Computed values

1. trigonal zinc diphosphide (P-3m1): rVV10 ΔEf 0.13 eV atom⁻¹; vs measured: ZnP2 (tetragonal, P41212): formation enthalpy = -101.7 kJ/mol (298 K)
2. monoclinic In₂Ga₄AsP₃BiSb (C2): PBEsol ΔEf -0.14 eV atom⁻¹